| compound | symmetry | system | functional | theoretical bandgap [eV] |
|---|---|---|---|---|
| LiAgCl2 | R-3m | - | HSE06@PBE | 4.28 |
| Hf3Co3GeSi2 | #174 | +6.75% shear strain between [11-20] and [0001] | PBEsol | 0.00 |